First-principles data

Pd6Cu3In [P21/m, #11]; r2SCAN meta-GGA; intraband plasma frequency: 4.15 eV; rms Fermi velocity ⟨v_F²⟩^(1/2): 5.95 ×10⁵ m/s; electrical resistivity times electron MFP: 18.2 ×10⁻¹⁶ Ω m²; min. plasma freq.: 3.47 eV; maximum plasma frequency: 4.53 eV; electrical resistivity times electron mean free path (ρ·λ) for transport along the best axis: 15.7 ×10⁻¹⁶ Ω m²